Simulation summary

monoclinic Pd5Mn in C2/m, No. 12 | PBEsol+SOC (remark: not the ground state) | electronic density of states near the Fermi level (within about 0.4 eV) 1.209 states/eV per atom | largest local spin magnetic moment μ_spin 3.923 μ_B | largest magnitude of the atomic orbital moment μL 0.014 μ_B
WTiMo2Se8 in Cm, N substituting for Se (site 4 of 8), 1 in 16 | HSEsol (remark: doubtful: the cells may differ in a second way, such as a distortion that only some of them made, so their differences needn't come from the stated change) | electronic density of states near the Fermi level (within about 0.4 eV) 0.180 states/eV per atom
hexagonal Al3Ir in P6_3/mmc, No. 194, cadmium dopant on an iridium site, doped with 5.56% cadmium | PBEsol (remark: doubtful: the cells may differ in a second way, such as a distortion that only some of them made, so their differences needn't come from the stated change) | electronic density of states near the Fermi level (within about 0.4 eV) 0.222 states/eV per atom
TiCu2Al in Fm-3m, Sn substituting for Al, 1 in 8 | PBEsol | electronic density of states near the Fermi level (within about 0.4 eV) 0.495 states/eV per atom
oP10-FeB4, copper dopant on an iron site, 1/8 substitution | PBEsol | electronic density of states near the Fermi level (within about 0.4 eV) 0.340 states/eV per atom
rhombohedral ordered SrMg0.5Zn0.5 in R3m, No. 160, copper dopant on a magnesium site, 1/7 substitution | rev-vdW-DF2 | electronic density of states near the Fermi level (within about 0.4 eV) 0.887 states/eV per atom
monoclinic Sn4AgAu in C2/m, No. 12, gallium dopant on a tin site, 1/16 substitution | PBEsol | electronic density of states near the Fermi level (within about 0.4 eV) 0.441 states/eV per atom
Y3PS2 in P-3m1 | MS-B86bl | electronic density of states near the Fermi level (within about 0.4 eV) 0.351 states/eV per atom
monoclinic MoTaS3Te in P2/m, No. 10 | rVV10 | electronic density of states near the Fermi level (within about 0.4 eV) 0.510 states/eV per atom
Ca2MgPt4Al3 in P-4m2, Li substituting for Mg, 1 in 4 | rMS-RPBEl | electronic density of states near the Fermi level (within about 0.4 eV) 0.402 states/eV per atom
rhombohedral CuAgPt2Sc4 in R-3m, No. 166, neutral missing platinum atom, 32 atoms/cell | r2SCAN | electronic density of states near the Fermi level (within about 0.4 eV) 0.655 states/eV per atom
monoclinic BiY2LaTe2 in C2/m, No. 12 | PBEsol | electronic density of states near the Fermi level (within about 0.4 eV) 0.534 states/eV per atom | polycrystalline shear modulus in the Voigt-Reuss-Hill approximation 28.56 GPa | E_Hill 74.39 GPa | alloy formation enthalpy from the Immm parent compounds Y3BiTe2 and La3BiTe2 10.41 meV/atom | Poisson's ratio (Voigt–Reuss–Hill average) 0.302 | vL (polycrystal) 3.769 km/s
hexagonal ordered Zr0.5Ti0.5Pd3 in P6_3/mmc, No. 194 | HISS | electronic density of states near the Fermi level (within about 0.4 eV) 0.214 states/eV per atom | alloy formation enthalpy from the P63/mmc parent compounds TiPd3 and ZrPd3 8.708 meV/atom
CaCo6Sb4 in P-6m2, Pb substituting for Sb (9-fold site), 1 in 12 | AM05 | electronic density of states near the Fermi level (within about 0.4 eV) 0.879 states/eV per atom
monoclinic Zn4Mg8Sr in C2/m, No. 12, neutral antisite zinc on the magnesium sublattice (12-fold site), 26 atoms/cell | r2SCAN (remark: doubtful) | electronic density of states near the Fermi level (within about 0.4 eV) 0.354 states/eV per atom
tetragonal ZnRh3La2P4 in P-4m2, No. 115 | PBEsol | electronic density of states near the Fermi level (within about 0.4 eV) 0.372 states/eV per atom
tetragonal InRhIrZr in I-4m2, No. 119, copper dopant on an iridium site, 1/8 substitution | vdW-DF3-opt1 | electronic density of states near the Fermi level (within about 0.4 eV) 0.411 states/eV per atom
rhombohedral Al4Pd3Ir in R3, No. 146 | HSE06 | electronic density of states near the Fermi level (within about 0.4 eV) 0.322 states/eV per atom
trigonal W3NbSe5Te3 in P3m1, No. 156 | vdW-DF | electronic density of states near the Fermi level (within about 0.4 eV) 0.260 states/eV per atom
hexagonal HfLa3Sb5 in P6_3/mcm, No. 193, neutral missing lanthanum atom, 36 atoms/cell | PBEsol | electronic density of states near the Fermi level (within about 0.4 eV) 0.427 states/eV per atom
cubic PtSi2 in Fm-3m, No. 225 | LDA | electronic density of states near the Fermi level (within about 0.4 eV) 0.336 states/eV per atom
trigonal Zr2C in P-3m1, No. 164 | rSCAN | electronic density of states near the Fermi level (within about 0.4 eV) 0.743 states/eV per atom
cubic VHf3C4 in Pm-3m, No. 221, neutral missing hafnium atom, 32 atoms/cell | PBEsol | electronic density of states near the Fermi level (within about 0.4 eV) 0.254 states/eV per atom
monoclinic BiSc4AsSe2 in P2/m, No. 10, phosphorus dopant on a selenium site (site 2 of 2), 1/8 substitution | r2SCAN+SOC | electronic density of states near the Fermi level (within about 0.4 eV) 0.423 states/eV per atom